Calculated properties

- ordered Rb<sub>0.5</sub>Na<sub>0.25</sub>K<sub>0.25</sub>H in Cmmm: r2SCAN+D3(BJ)-ATM+SOC electron effective mass 0.51 m_e